{"formula": "gas-phase dipolar dissociation e⁻ + HfF₄(NH₃) → HfF₄⁻ + NH₃⁺ + e⁻", "xc": "ωB97M-V//ωB97X-D3(BJ)", "remark": "not checked against measurements", "minimum energy thermochemically required for the reaction at 0 K [eV]": 10.76}
{"formula": "the aqueous reaction Si(OH)(CH3)(SiH3)2 + H2O2 → Si(OH)(CH3)(SiH3)(OSiH3) + H2O", "case": "undissociated molecules at 1 mol/L in pure water, no explicit solvent", "xc": "LC-ωPBE-D3(BJ)/SMD//B3LYP-D4", "remark": "checked against only a few measurements", "change in Gibbs energy on reaction at 25 °C [kJ/mol]": -523.4}
{"formula": "wurtzite zinc monoxide", "case": "molybdenum at the zinc position, charge state +4, free-carrier scattering neglected, defect concentration 1 × 10²⁰ cm⁻³, directionally averaged", "xc": "HSE06 (partly with r2SCAN force constants) + T-matrix and Boltzmann transport", "remark": "the same calculation in r2SCAN missed its lab check on dopants that give free carriers; the defect's scattering is probably a little low; the change in the bonds probably reaches beyond the atoms calculated; rough, as an atom is too loosely held to be harmonic", "relative decrease in lattice thermal conductivity κ_L at 300 K [%]": 65, "300 K thermal resistivity rise due to defects [m K/kW]": 35}
{"formula": "columbium (Nb)", "sg": "Im-3m, #229", "case": "substitutional chromium atom", "xc": "RPBE", "remark": "it's magnetic in only some functionals", "local magnetic moment of the Cr defect atom, positive when parallel to the cell's total moment [Bohr magnetons]": 1.80}